Calculated properties

rhenium diffusion in the Rh lattice / RPBE (remark: the same calculation in r2SCAN missed its lab check; not relaxed in its magnetic state) / energy of the Re_Rh–v_Rh pair above the most favourable Re configuration there: 1.65 eV
hydroxyl-covered monoclinic HfO<sub>2</sub>(-111) with OH densities of 2.3 nm⁻² (terminal) and 2.3 nm⁻² (bridging), O atom (in C8H19N2OW; bonded to H and W, and to Hf of the surface) of the adsorbed product of the step O-W(NtBu)2(NMe2)* + H2O → O-W(NtBu)2(OH)* + HNMe2 (earlier: W(NtBu)2(NMe2)2 binds at O-H and loses NMe2 as HNMe2), coverage 0.76 × 10¹⁴ cm⁻² / HSE06 ΔSCF on r2SCAN+rVV10 geometries (remark: not checked against measurements; the product may have lower forms) / E<sub>B</sub>(O 1s) − E<sub>B</sub>(O 1s of O bonded to 2 H in gas-phase H<sub>2</sub>O): -2.32 eV
CdTe, Sr<sub>Cd</sub> center / DD-RSH-CAM / only thermodynamically stable charge state: 0.00 e
monoclinic ZrO<sub>2</sub>, Cl<sub>O</sub> center, at the O site with 3 Zr neighbors (average distance 2.09 Å), spin moment 0 μB in the +3 charge state and 1 μB in the +2 charge state, with the +2 charge state in a metastable structure / HSE06 + one-dimensional multiphonon theory (remark: it has rearranged away from the named sites; the same atoms are lower as another defect; one charge is never the lowest (negative U); one vibration describes it poorly; from an extrapolated curve; near or past the s-wave limit, so it only shows fast capture; such values missed their lab check badly, and real capture can be far faster) / direct MPE electron capture cross section at 300 K (initial charge +3): 2.6e-14 cm² / direct MPE electron capture cross section at 150 K (initial charge +3): 2.3e-14 cm² / direct MPE electron capture cross section at 450 K (initial charge +3): 3.3e-14 cm² / C<sub>n</sub> (300 K, direct multiphonon capture, defect charge q = +3 before capture): 1.7e-07 cm³/s / local Arrhenius activation energy of the electron-capture cross-section σ<sub>n</sub> at about 300 K, trap charge +3 before capture: 0.01 eV
amorphous InGaO_x (In/Ga = 1/2), O atom (bonded to 2 In and 1 Ga; 2.74 Å from the defect) at an O vacancy (charge +2; the missing O was bonded to 3 In and 1 Ga; nearest metals In at 2.3 Å, In at 2.3 Å, Ga at 2.5 Å, In at 2.9 Å and Ga at 3.6 Å) / r²SCAN (remark: not checked against measurements; a learned potential made the glass; includes a lasting rearrangement of the glass; without the cell's charged background, about 0.2 eV higher per unit of positive charge; with the core hole its sign may differ) / initial-state contribution to the O 1s binding energy shift from the average over O atoms in the defect-free film: 0.09 eV / initial-state oxygen 1s core-electron binding energy minus that of the same atom without the defect: 0.42 eV
bare C54-TiSi2(001), surface Ti atom (bonded to 8 Si, and to Cl of the adsorbate; 0.1 Å above the adsorbate-free surface's top heavy atom; one of 2 alike) beside intact adsorbed WCl5, coverage 0.64 per nm² / PBEsol ΔSCF on r2SCAN+rVV10 geometries (remark: its lab check passed, but had no case like this; the thin slab distorts; the surface is metastable, as it has a lower form; its calibration, in a metal, may not carry over; at best metastable, as a reacted form is lower) / Ti 2p3/2 core-level binding energy (CLBE, Fermi-level reference, aligned to one measured peak): 454.00 eV
amorphous oxide with a metal composition of In:Ga:Zn = 1:2:1, O atom (bonded to 1 In, 1 Ga and 1 Zn; 3.12 Å from the defect) at an O vacancy (charge 0; the missing O was bonded to 1 In and 2 Ga; nearest metals Ga at 1.5 Å, Ga at 1.6 Å, In at 2.3 Å, Zn at 2.9 Å and Zn at 2.9 Å) / r²SCAN (remark: such values missed their lab check; a learned potential made the glass; the sign means little, as η is near 1) / nuclear quadrupole coupling constant C_Q of ¹⁷O: 3.72 MHz / EFG asymmetry parameter η: 0.94
cubic Y2O3 (space group Ia-3), Ni on Y's site, on the Y site with 6 O neighbours at a mean 2.28 Å, net spin 1 μB at charge 0 and 2 μB at charge -1 / DD-r2SCAN (remark: such values missed their lab check) / Franck–Condon relaxation energy in charge state 0 after a vertical transition from charge state -1: 1.02 eV / Huang–Rhys factor for lattice relaxation after the charge-state change -1 → 0, evaluated in charge state 0: 25 / effective mode energy in charge state 0, one-dimensional 0/-1 configuration coordinate: 35 meV / Franck–Condon relaxation energy in charge state -1 after a vertical transition from charge state 0: 1.38 eV / Huang–Rhys factor for lattice relaxation after the charge-state change 0 → -1, evaluated in charge state -1: 36 / effective mode energy in charge state -1, one-dimensional 0/-1 configuration coordinate: 34 meV